At the ωB97M-V//r2SCAN+rVV10 level, the reaction CH3* → CH3(g) (desorption of a radical) at a surface C atom at a step's edge on 4H-SiC(0001) with single-bilayer steps and hydrogen passivation everywhere but the reaction site (with an H-terminated C neighbour, 2.62 nm² supercell) (remark: not checked against measurements) shows a desorption energy (E$_{des}$) of 3.66 eV.
According to HSE06-D3(BJ)//r2SCAN+rVV10, the reaction CH3* → CH3(g) (desorption of a radical) at a surface Al atom on AlAs (110) surface, otherwise clean (one As neighbor left uncapped, A$_{cell}$ = 1.36 nm²) (remark: not checked against measurements) has a desorption energy (E$_{des}$) of 1.59 eV.
According to RPBE//r2SCAN+rVV10, the reaction H* → H(g) (desorption of a radical) at a surface N atom on GaN(000-1) with adsorbed H (H coverage of 3/4 monolayer, surface supercell of 1.05 nm²) (remark: not checked against measurements) has a desorption energy (E$_{des}$) of 4.54 eV.
According to HSE06-D3(BJ)//r2SCAN+rVV10, the reaction CH3* → CH3(g) (desorption of a radical) at a surface P atom on GaP(001)-(2×2) with H background coverage around the reaction site (one H on each dimer, a neighbouring P bears H, 1.18 nm² cell) (remark: not checked against measurements) has a desorption energy (E$_{des}$) of 3.38 eV.
According to rev-vdW-DF2//r2SCAN+rVV10, the reaction H* → H(g) (desorption of a radical) at a surface As adatom on otherwise clean GaAs(111)B-2×2 (one As neighbor left uncapped, A$_{cell}$ = 1.66 nm²) (remark: not checked against measurements; the surface rearranged as it relaxed) has a desorption energy (E$_{des}$) of 1.34 eV.
According to ωB97M-V//r2SCAN+rVV10, the reaction Cl* → Cl(g) (desorption of a radical) at a surface Si atom at a step's edge on otherwise H-covered 4H-SiC(000-1) with bilayer steps (a neighbouring Si bears H, 2.62 nm² cell) (remark: not checked against measurements) has a desorption energy (E$_{des}$) of 5.10 eV.
According to r2SCAN+rVV10, the reaction C2H5* → C2H5(g) (desorption of a radical) at a surface In atom on otherwise clean InP(001) with the (2×4) mixed-dimer reconstruction (one P neighbor left uncapped, A$_{cell}$ = 2.77 nm²) (remark: not checked against measurements) has a desorption energy (E$_{des}$) of 0.92 eV.
According to rev-vdW-DF2//r2SCAN+rVV10, the reaction Cl* → Cl(g) (desorption of a radical) at a surface Al atom on H-terminated AlN(0001) apart from the reaction site (H-covered to 0.75 monolayer, next to an H-covered Al, 1.00 nm² periodic surface cell) (remark: not checked against measurements) has a desorption energy (E$_{des}$) of 5.16 eV.
According to HSE06-D3(BJ)//r2SCAN+rVV10, the reaction C2H5* → C2H5(g) (desorption of a radical) at a surface Al atom on otherwise H-covered AlN(0001) (H on three top atoms in four, a neighbouring Al bears H, 1.00 nm² cell) (remark: not checked against measurements) has a desorption energy (E$_{des}$) of 3.93 eV.
According to rev-vdW-DF2//r2SCAN+rVV10, the reaction Cl* → Cl(g) (desorption of a radical) at a surface As adatom on otherwise clean GaAs(111)B-2×2 (a neighbouring As bears nothing, 1.66 nm² cell) (remark: not checked against measurements) has a desorption energy (E$_{des}$) of 1.64 eV.
According to rev-vdW-DF2//r2SCAN+rVV10, the reaction Cl* → Cl(g) (desorption of a radical) at a surface Ga atom on otherwise H-covered GaN(0001) (H on three top atoms in four, a neighbouring Ga bears H, 1.05 nm² cell) (remark: not checked against measurements) has a desorption energy (E$_{des}$) of 4.53 eV.
According to ωB97M-V//r2SCAN+rVV10, the reaction H* → H(g) (desorption of a radical) at a surface C atom on H-covered diamond(001)-2×1 (1.01 nm² surface cell) (remark: not checked against measurements) has a desorption energy (E$_{des}$) of 4.84 eV.